Simulation summary

| formula | space group | functional | atomic volume [A^3/atom] |
|---|---|---|---|
| Hf$_3$SnH | No. 221 | LDA | 16.4 |